[HSE06+rVV10 on r²SCAN+rVV10 geometries] one Cr atom on free-standing single-layer 1H-MoS₂ with 2 S vacancies at nearest separation across the two faces, at +6% (tensile) biaxial strain (remark: not checked against measurements; assumes that the spin changes freely; leaving the opening costs more): through-sheet diffusion barrier from where the atom lands = 0.64 eV
[TASK on r²SCAN+rVV10 geometries] ferroelectric Pca2_1 Hf₀.₅Zr₀.₅O₂(001) film sandwiched between O-terminated RuO₂(100) electrodes under short-circuit conditions, 8 cation planes thick, ordered alloy, rutile RuO2 strained to fit the film, abrupt single-domain model, polarization counted from cubic fluorite, with 1 O added for each outermost cation at its top interface, polarized toward the top interface (remark: not checked against measurements; carriers spilled into the film in r2SCAN+rVV10, so barriers and fields reflect a pinned band edge, not the interface; sensitive to spin in the reference capacitor; the reference film became distorted at an interface): electron barrier shift ΔΦe at the upper interface (nonstoichiometric minus stoichiometric) = 3.34 eV
[DFT (r2SCAN)] a-In–Ga–Zn–O with cation ratio In:Ga:Zn = 3:2:1, O atom (bonded to 3 In and 1 Zn; 2.54 Å from the defect) at an O vacancy holding one H (charge -1; as H on metal; the missing O was bonded to 2 In and 1 Ga; nearest metals Ga at 1.7 Å, In at 1.8 Å, In at 2.2 Å, Ga at 3.1 Å and Ga at 3.4 Å) (remark: such values missed their lab check; a learned potential made the glass; it may ionize in a larger cell; metals trap two of the electrons, and in HSE06 such forms are almost never as stable as charge +1): ¹⁷O quadrupolar coupling constant C_Q = -1.26 MHz, EFG asymmetry parameter η = 0.57
[HISS] a Si dangling bond (backed by two Si and one O) with B in place of the Si near the interface of HfSiO4 on Si(001), 0.7 Å into the Si from interface 1, the upper (001) face of Si against HfSiO4 (remark: one site in one model; includes a wider rearrangement of the stack; not checked against measurements): passivation reaction energy (negative if exothermic) exchanging atoms with α-rhombohedral B and Si (Fermi level at mid-gap of Si) = 1.40 eV
[DFT (r2SCAN)] amorphous oxide of In and Ga in the atomic ratio 1:2, O atom (bonded to 2 In and 1 Ga; to 2 In and 2 Ga without the defect; 2.48 Å from the defect) at an O vacancy holding two H (charge +2; as one H on metal and a hydroxyl; the missing O was bonded to 2 Ga; nearest metals Ga at 1.8 Å, Ga at 2.0 Å, Ga at 2.7 Å, In at 3.3 Å and In at 3.5 Å) (remark: not checked against measurements; a learned potential made the glass; without the cell's charged background, about 0.2 eV higher per unit of positive charge; with the core hole its sign may differ): initial-state ΔBE(O 1s) vs. the O mean in the defect-free film = -0.22 eV, initial-state chemical shift of the O 1s XPS binding energy from the same atom's defect-free value = -0.18 eV
[r²SCAN on r²SCAN+rVV10 geometries] bare β-Si₃N₄ (0001) surface, Al atom (in C4H10AlO; bonded to O and C, and to 3 N of the surface) of the adsorbed product of the step AlMe2(OiPr) → AlMe(OiPr)* + Me*, adsorbate coverage of 0.67 per nm² (remark: the surface is metastable, as it has a lower form; the product may have lower forms): Al Bader charge (ground state) = 2.39 e, Bader atomic charge q(Al) in the core-hole final state, hole charge counted = 2.50 e, Bader electrons gained by the adsorbate upon core-hole creation (overestimates the charge transfer) = 0.50
[r²SCAN with semicore states] amorphous In-Ga-Zn oxide (In:Ga:Zn = 1:1:4), O atom (bonded to 1 In and 3 Zn at 1.94 to 2.16 Å), defect-free, quenched sample 5 (remark: such values missed their lab check; a learned potential made the glass): ¹⁷O quadrupolar coupling constant C_Q = 1.41 MHz
[LC-ωPBE-D3(BJ)/SMD//B3LYP-D4] Al–O cleavage reaction Al(OH)₂(H₂O)–OSi(OH)₃ + HF + H₃O⁺ in water (aluminum silicate cluster model), 3 more waters included explicitly, 1 mol dm⁻³ etchant with its components already associated, metal first takes up the new ligand (remark: this method missed its lab check; the change with temperature is unreliable; the metal has fewer neighbors than in many solids, so may react far more easily than its film; the metal may hold too few waters; ωB97M-V's barriers on metals are below measured ones; forms with a further bridge, which can be much lower, were left out): log₁₀(k_TST/s⁻¹) per bond (80 °C, [preassociated etchant] = 1 M) = 3.0
[PBE0-D3(BJ)//ωB97X-D3(BJ)] exchange reaction Co(CH₂CHCH₂)(CO)₃(g) + TiCl₄(g) → CoCl(CO)₃(g) + Ti(CH₂CHCH₂)Cl₃(g) (remark: not checked against measurements): enthalpy of reaction at 298 K = 59.2 kJ mol⁻¹
[hybrid DFT (HSE06)] an Al vacancy near the interface of pseudomorphic Al0.5Ga0.5N on GaN(0001), 1.0 Å into the Al0.5Ga0.5N from interface 2, the N face, (000-1), of GaN against Al0.5Ga0.5N, at a site bonded to 4 N (remark: one site in one model; the defect moves or rebonds away from this site; not converged with the cell's size; a broken-symmetry spin state; this method missed its lab check): effective Hubbard correlation energy U of the defect at charge +2 = -0.31 eV
[transition-state theory on PBEsol] Hf monomer at an A step, the kind with square microfacets, on Hf(0001) (remark: the same calculation in r2SCAN+rVV10 missed its lab check on barriers; the search for paths was incomplete; only a scale, as the barrier is under 3 kT): adatom jump rate per path on the terrace at 25 °C = 2.8e+11 s⁻¹, adatom jump rate per path on the terrace at 100 °C = 3.6e+11 s⁻¹, adatom jump rate per path on the terrace at 250 °C = 4.8e+11 s⁻¹, adatom jump rate per path on the terrace at 400 °C = 5.7e+11 s⁻¹
[DFT (r2SCAN)] O vacancy with 2 added H atoms near the amorphous HfO₂/amorphous SiO₂ interface, 1.5 Å from interface 1 on the amorphous SiO₂ side (remark: one site in one model; the carrier is trapped on other atoms nearby; includes a wider rearrangement of the stack; not checked against measurements): binding energy relative to 2 separated H interstitials 4.0 Å deep in amorphous SiO₂ (positive for binding), with the Fermi level at the a-HfO₂ CBM = 0.58 eV
[rev-vdW-DF2] incoming I atom adsorbed on Rh(111) with 9.9 CO per nm² already on the surface, supercell area of 1.01 nm²: shortest I–Rh bond length between adsorbate and surface = 2.69 Å
[hybrid DFT (HSE06)] cubic In₂O₃, interstitial Cr (Crᵢ) diffusion, path: the lowest for long-range travel, charge +3 (remark: depends on the cell's size; a rival form or path lies close; not checked against measurements): volume of migration, defined as +∂Em/∂p = 5.5 Å3
[B3LYP-D4/C-PCM] first transition state of V-O bond breaking in the aqueous etching of V₂O₅ by H₃PO₄ (modeled with the VO(OH)₂-OVO(OH)₂ cluster), 3 further explicit waters, etchant at 1 mol/L, a path on which the metal first binds the new group; at this point: V-O forms: abs(ν_imag) = 74 1/cm
[DFT (r2SCAN)] single N₂ molecule in an interstitial position in amorphous 1:2 Ga-Zn oxide, charge 0, as an N2 molecule, with N bonded to Zn at 2.42 Å, and N bonded to no metal (remark: a learned potential made the glass): d(N–N) = 1.097 Å, highest harmonic frequency from a partial Hessian of the defect atoms only = 2357 1/cm, average partial charge of that nitrogen from Bader analysis = -0.04 e
[LAK on r²SCAN geometries] amorphous oxide of Ga and Zn in the atomic ratio 1:5, nearest metal to an H on metal at interstitial H (charge -1) (remark: such values missed their lab check; a learned potential made the glass; some sites include a lasting rearrangement of the glass; most sites probably have a lower form): site-averaged magnitude of the ⁶⁷Zn NMR quadrupolar coupling C_Q (26 such Zn sites) = 20.3 MHz, min abs(C_Q) of ⁶⁷Zn over 26 sites where the atom is Zn = 4.3 MHz, 26-site maximum of the magnitude of C_Q = eQV_zz/h for Zn-67 where the atom in question is Zn = 41.4 MHz, 1σ width of the distribution of zinc-67 quadrupolar coupling (C_Q) magnitudes over 26 Zn sites = 9.1 MHz, average absolute quadrupolar coupling constant C_Q of Zn-67, 23 sites bonded to 3 O and 1 H = 21.0 MHz, average absolute quadrupolar coupling constant C_Q of Zn-67, 3 sites bonded to 4 O and 1 H = 14.7 MHz
[PBEsol with a finer k-mesh on r²SCAN+rVV10 geometries] short-circuited Mo(110)/ZrO₂(001)/Mo(110) capacitor with a polar Pca2_1 film, 8 cation planes thick, bcc Mo strained to fit the film, abrupt single-domain model, polarization counted from cubic fluorite, with 1 O removed for each outermost cation at its top interface, polarized toward the top interface (remark: not checked against measurements; an energy is sensitive to the k-mesh; includes any change in the interface's reconstruction): uncorrected ΔE_red (stoichiometric → reduced interface, vs. O₂ at 0 K) = 4.48 eV per O removed
[r²SCAN+rVV10] bare (111)-oriented copper surface, surface Cu atom (bonded to H and 9 Cu; level with the adsorbate-free surface's top heavy atom; one of 3 alike) beside the adsorbed product of the step Me* → CH2* + H* (earlier: Me is adsorbed alone), adsorbate coverage of 1.14 per nm² (remark: the product may have lower forms): Cu–H bond length = 1.73 Å, smallest bonded Cu–Cu distance = 2.50 Å, Cu-Cu bond length (max) = 2.55 Å
[PBE0-D3(BJ)//ωB97X-D3(BJ)] gas-phase reaction between RhF₆ and GeH₃ yielding RhF₅ and GeH₃F by abstraction (remark: the same calculation in ωB97M-V missed its lab check on transition metals' reaction enthalpies): enthalpy of reaction at 298 K = -332.5 kJ mol⁻¹
[ωB97X-D3(BJ)] the gas-phase protolysis GeH4 + CH3CH(CH3)OH → GeH3OCH(CH3)2 + H2: entropy of the singlet transition state relative to the separated reactants at 298 K and 1 bar = -143.6 J/(mol K), ZPE contribution to ΔH‡ relative to the separated reactants on the singlet surface = -6.2 kJ mol⁻¹
[B3LYP-D4/C-PCM] second saddle point on the aqueous H₂O₂ cleavage path of the Ge-O bond of Ge(OH)-OGeOH (cluster model of GeO) with the H₂O₂ O-O bond unbroken, 3 further explicit waters, etchant at 1 mol/L, associative path; at this point: 3 H transfers: internuclear distance of the scissile Ge–O bond to the leaving group = 1.957 Å, abs(ν_imag) = 673 1/cm
[optB86b-vdW on r²SCAN geometries] Pd2Si in P-62m, Re migration by the vacancy mechanism, on Pd's site, paired with a vacancy of Pd, rich limits set by the pure elements or spontaneous vacancies, ignoring other compounds (remark: the same calculation in r2SCAN missed its lab check; diffusion in real samples may be far faster): Pd-rich activation energy for diffusion via equilibrium vacancies = 2.85 eV, Si-rich activation energy for diffusion via equilibrium vacancies = 1.84 eV
[r²SCAN with half a core hole] a-In–Ga–Zn–O with cation ratio In:Ga:Zn = 2:3:1, O atom (neighbours Ga at 1.81 Å (which has 4 O), Ga at 1.85 Å (3 O), In at 2.24 Å (6 O); 3.26 Å from the defect) at an O vacancy (charge 0; the missing O was bonded to 1 In and 2 Ga; nearest metals Ga at 1.7 Å, Ga at 1.8 Å, In at 2.6 Å, In at 3.2 Å and Zn at 3.5 Å), broadening = 1 eV, energy calibrated to expt. ZnO peak (remark: not checked against measurements; a learned potential made the glass): oxygen K-edge photoabsorption cross section at peak 1 of 3 = 0.86 Mb, σ_abs at O K-edge peak 2 of 3 = 1.16 Mb, O K-edge absorption cross section at the 3rd of 3 peaks = 0.66 Mb
[PBE0-D3(BJ)//ωB97X-D3(BJ)] exchange reaction Hf(CH₃)F₃(g) + Al(CH₃)₃(g) → Hf(CH₃)₂F₂(g) + Al(CH₃)₂F(g) (remark: not checked against measurements): enthalpy of reaction at 298 K = 25.7 kJ mol⁻¹
[hybrid DFT (HSE06)] O vacancy in the interface region of SiO₂ on Si(001), model 3, 0.9 Å into the Si from interface 1, total charge 0, reaction: among the atoms of Si-Si + NH3, a step that breaks N-H and forms Si-H (remark: one path at one site in one model; a more direct path may be much lower; not checked against measurements): Ea,fwd = 0.49 eV, Ea,rev = 0.81 eV
[rev-vdW-DF2] the reaction Cu(hfac)2* + H* → Cu(hfac)* + Hhfac* on Al-terminated θ-CuAl2(001) precovered with 10.9 H per nm², 1.83 nm² cell, Hhfac: hexafluoroacetylacetone (enol), hfac: hexafluoroacetylacetonate (remark: this method missed its lab check on clean surfaces' barriers; the surface itself rearranges; the layer rearranges into a higher form than its reference, and a lower one may exist; it may split as it lands; only an estimate, as no saddle converged): activation barrier with respect to the separately adsorbed reactants = 0.89 eV
[ωB97M-V//ωB97X-D3(BJ)] reaction VCl₄(g) + SiH₃N(CH₃)₂(g) → V(N(CH₃)₂)Cl₃(g) + SiH₃Cl(g) (ligand exchange) (remark: not checked against measurements): H(TS) − H(separated reactants) at 298 K on the doublet (S = 1/2) surface = 18.9 kJ mol⁻¹
[r²SCAN+rVV10] CuCl (110), top Cu atom (originally bonded to 3 Cl) carrying 1 SMe2, 1.60 nm² supercell (remark: the whole slab distorted, so it may not be the real surface): Bader charge of the Cu atom = 0.59 e, total ligand charge by Bader partitioning = 0.15 e, displacement of the Cu atom toward the vacuum = 0.59 Å, shortest Cu-surface bond distance, d_min = 2.29 Å, remaining surface coordination of the Cu atom, ligands excluded = 3
[harmonic transition-state theory on r²SCAN+rVV10//rev-vdW-DF2] reaction Co(EtCp)2* + H* → Co(EtCp)* + EtCpH* on Co/Si-terminated CoSi2(110), EtCpH: 1-ethylcyclopentadiene (remark: the same calculation in rev-vdW-DF2 missed its lab check on barriers; DFT didn't follow the whole path): log10 of the site-normalized forward rate constant in s⁻¹ at unit coverages, 200 °C = -2.3, log10 of the site-normalized forward rate constant in s⁻¹ at unit coverages, 300 °C = 0.3, log10 of the site-normalized forward rate constant in s⁻¹ at unit coverages, 400 °C = 2.2, log10 of the backward rate constant in site⁻¹ s⁻¹ at 300 °C and unit coverages = -15.5
[HSE06 ΔSCF on r²SCAN geometries] amorphous oxide of In and Zn in the atomic ratio 1:1, O atom (neighbours Zn at 1.93 Å (which has 4 O), Zn at 1.95 Å (4 O), Zn at 2.17 Å (4 O), In at 2.20 Å (5 O); 2.61 Å from the defect) at an O vacancy (charge +2; the missing O was bonded to 1 In and 3 Zn; nearest metals In at 1.9 Å, Zn at 2.2 Å, Zn at 2.6 Å, Zn at 3.0 Å and Zn at 3.3 Å) (remark: not checked against measurements; a learned potential made the glass; includes a lasting rearrangement of the glass; without the cell's charged background, about 0.2 eV higher per unit of positive charge): O 1s binding energy relative to the average for oxygen in the defect-free film = 0.17 eV
[HSE06-D3(BJ)//r²SCAN+rVV10] clean (010)-oriented α-MoO₃ slab, ligand transfer O* + PF5 → O-PF4* + F*, which hands F to a top Mo atom (originally bonded to 6 O), 1.29 nm² supercell (remark: not checked against measurements; the ligand ends on another atom; the slab may be too thin): ΔE from the separated reactants to the product = 0.70 eV